Computed values

Within PBEsol, PtNi3SiGe3 [Pm, no. 6] is found to have a shortest distance from Pt to its first shell of neighbours of 2.347 Å and a longest distance from Pt to its first shell of neighbours of 2.800 Å.

Within PBEsol, MoRuPt4Si6 [Pm, no. 6] is found to have a shortest distance from Pt to its first shell of neighbours of 2.360 Å and a longest distance from Pt to its first shell of neighbours of 2.921 Å.

Sr2PtPd3As4 [Cm, no. 8] was studied in PBE, where its shortest distance from Pt to its first shell of neighbours equals 2.521 Å and its longest distance from Pt to its first shell of neighbours equals 2.651 Å.

Within PBE, PtNiGeSi [Pm, no. 6] is found to have a shortest distance from Pt to its first shell of neighbours of 2.459 Å and a longest distance from Pt to its first shell of neighbours of 3.087 Å.

Within PBE, PtPdNi2Si4 [Pm, no. 6] is found to have a shortest distance from Pt to its first shell of neighbours of 2.410 Å and a longest distance from Pt to its first shell of neighbours of 2.822 Å.

Within PBEsol, Ir2PtPdSi4 [Pm] is found to have a shortest distance from Pt to its first shell of neighbours of 2.402 Å and a longest distance from Pt to its first shell of neighbours of 2.971 Å.

CoPt2Ni3 [Cm, no. 8] was studied in PBEsol, where its shortest distance from Pt to its first shell of neighbours equals 2.515 Å and its longest distance from Pt to its first shell of neighbours equals 2.702 Å.

RuPtGeSi [P21] was studied in PBE, where its shortest distance from Pt to its first shell of neighbours equals 2.512 Å and its longest distance from Pt to its first shell of neighbours equals 3.078 Å.

Within PBE, Ru4PtCu4Al3 [Cm, no. 8] is found to have a shortest distance from Pt to its first shell of neighbours of 2.392 Å and a longest distance from Pt to its first shell of neighbours of 2.660 Å.

Within PBE, Fe2PtPdNi8 [Pm, no. 6] is found to have a shortest distance from Pt to its first shell of neighbours of 2.520 Å and a longest distance from Pt to its first shell of neighbours of 2.733 Å.

Pt4TiSi3 [Pm, no. 6] was studied in PBEsol, where its shortest distance from Pt to its first shell of neighbours equals 2.363 Å and its longest distance from Pt to its first shell of neighbours equals 2.963 Å.

Within PBEsol, PtPdTe4 [P2/m] is found to have a shortest distance from Pt to its first shell of neighbours of 2.681 Å and a longest distance from Pt to its first shell of neighbours of 2.696 Å.

PtCu3 [C2/m, no. 12] was studied in PBEsol, where its shortest distance from Pt to its first shell of neighbours equals 2.577 Å and its longest distance from Pt to its first shell of neighbours equals 2.719 Å.

Within PBEsol, PtPd2Ni5Si8 [Pm, no. 6] is found to have a shortest distance from Pt to its first shell of neighbours of 2.395 Å and a longest distance from Pt to its first shell of neighbours of 2.831 Å.

Within PBE, MnPt3O8 [C2/m] is found to have a shortest distance from Pt to its first shell of neighbours of 2.007 Å and a longest distance from Pt to its first shell of neighbours of 2.038 Å.

Within LDA, RuPtNi2Ge4 [Pm, no. 6] is found to have a shortest distance from Pt to its first shell of neighbours of 2.434 Å and a longest distance from Pt to its first shell of neighbours of 2.911 Å.

Within PBE, TiPt3Si4 [Pm] is found to have a shortest distance from Pt to its first shell of neighbours of 2.419 Å and a longest distance from Pt to its first shell of neighbours of 3.083 Å.

Within PBE, PtNi3Ge2Si2 [P4mm, no. 99] (-3% biaxial strain in the (001) plane, other dimensions held) (remark: doubtful) is found to have a shortest distance from Pt to its first shell of neighbours of 2.452 Å.

Pt2Ni2GeSi3 [Pm] was studied in PBEsol, where its shortest distance from Pt to its first shell of neighbours equals 2.410 Å and its longest distance from Pt to its first shell of neighbours equals 2.929 Å.

IrPt2NiSi4 [Pm, no. 6] was studied in PBE, where its shortest distance from Pt to its first shell of neighbours equals 2.367 Å and its longest distance from Pt to its first shell of neighbours equals 2.951 Å.